First-principles data

Crystal  Space group  System  Functional  Remark  Magnetic moment per atom [μB per atom]
Ti2Cr2CN3  Cmm2, #35  +1.5% uniaxial strain along [001], other dimensions held  PBEsol  -  0.00
Ni2Cu4Al  R3m  -2.4% biaxial strain in the (0001) plane, other dimensions held  HSE03  -  0.16
CoNi4Al5  P3m1  at 2 GPa  r²SCAN+rVV10  -  0.20
ScMnS3  Pnma  -  HSE06  -  0.80
Sc5Co4Sb  P4/mmm, #123  spins ferromagnetic  PBEsol+SOC  -  0.04
Ru3Co4Sn2  P-3m1  -  optB86b-vdW  not the ground state  0.31
Co6NiGe2Si2  P3m1, #156  -  r2SCAN  -  0.60
VH4  C2/c, #15  on the lattice of SnH4  SCAN+rVV10  -  0.20
Ta5Mn4Co  P4/mmm, #123  at 16 GPa  TPSS  -  0.15
CrPt2Sn  Fm-3m, #225  -  r2SCAN  not the ground state  0.99
Rb2UBr6  Fm-3m  +1.5% biaxial strain in the (001) plane  PBEsol  -  0.22
Ba3FeSb2O6  P-3m1, #164  -  HSE06  -  0.29
LaCmBr3Cl3  P-6  -1.5% uniaxial strain along [11-20]  PBEsol  -  0.88
Pt2Fe5Pd  Imm2  -  PBEsol  -  1.81
In2MnHf2S6  C2/m, #12  -  r2SCAN  -  0.45
TiIn2AlO6  R3, #146  -  r²SCAN+SOC  -  0.09
iron diboride  P6/mmm, #191  on the lattice of AlB2  LDA  -  0.71
USiS  P4/nmm, #129  +0.8% biaxial strain in the (001) plane  HISS  -  0.66
orthorhombic SrCuO2  -  -1% uniaxial strain along [010]  r²SCAN+rVV10  -  0.25
hexagonal gadolinium oxide  P-3m1, #164  +1.5% biaxial strain in the (10-10) plane, other dimensions held  r2SCAN  -  2.80
FeTi2Ga2  P4/mbm, #127  -3% biaxial strain in the (001) plane  OFR2  -  0.19
TlCrF6  R-3  +1.5% biaxial strain in the (0001) plane  LDA  -  0.38
ScNbMnFe  P42/mmc, #131  -  TM  -  0.06
PdCo2Pt5Ni2  P2/m, #10  +1% uniaxial strain along [100]  HSE06  -  0.93
ordered Ba1.5Ca0.5CoO4  P-3m1, #164  -  MS-B86bl  not the ground state  0.71
Rb2CuMnCl6  P-3m1  -  PBEsol+SOC  -  0.40
RuPtPdCu  F-43m  on the lattice of FePtPdCu  SCAN+rVV10  -  0.66
MnPt2Co3  C2/m, #12  +0.75% uniaxial strain along [010]  PBEsol  -  1.39
Hf3Fe  Pm-3n, #223  -  HISS  not the ground state  0.19
Mg5FeNi2O8  P4/mmm, #123  -  r²SCAN+rVV10  not the ground state  0.50
AgCo4  I4/m  +3% biaxial strain in the (001) plane  PBEsol  -  1.32
CoTiCl6  R-3, #148  on the lattice of MnTiCl6  r2SCAN  -  0.38